{"compound": "C20H24Cl4N6Zn2", "space_group": "P-1", "method": "r2SCAN+rVV10", "hole mass (at 12° from [110]) [m_e]": 3.4, "hole mass (at 21° from [1−10]) [m_e]": 7.8, "hole mass (at 9° from c) [m_e]": 14}
{"compound": "tristrontium aluminate", "space_group": "I4/mmm", "method": "r²SCAN", "hole mass (in the ab plane) [m_e]": 0.77}
{"compound": "C4H11Br2N", "space_group": "Pnma", "method": "r2SCAN+rVV10", "hole mass (along b) [m_e]": 7.0, "hole mass (along a) [m_e]": 12, "hole mass (along c) [m_e]": 14}
{"compound": "Li2C5O5·2H2O", "space_group": "C2/c", "method": "r2SCAN+rVV10", "hole mass (along c) [m_e]": 1.6, "hole mass (along b) [m_e]": 5.1, "hole mass (normal to the bc plane) [m_e]": 30}